{"compound": "freestanding GaN thin film with (0001) orientation and 6 cation layers derived from the wurtzite structure (P63mc)", "system": "2×2 slab, Cl⁻ on the positive side and H⁺ on the negative side, each at a coverage of 4 per 35 Å²", "method": "r²SCAN+rVV10", "remark": "not checked against measurements; the relaxation didn't fully converge", "change from the bulk in the spacing between cation layers 1 and 2 (counted from the polarization's positive face) [%]": 0.3, "change from the bulk in the spacing between cation layers 2 and 3 (counted from the polarization's positive face) [%]": 0.4, "change from the bulk in the spacing between cation layers 3 and 4 (counted from the polarization's positive face) [%]": 0.5, "change from the bulk in the spacing between cation layers 4 and 5 (counted from the polarization's positive face) [%]": 0.5, "change from the bulk in the spacing between cation layers 5 and 6 (counted from the polarization's positive face) [%]": 0.8}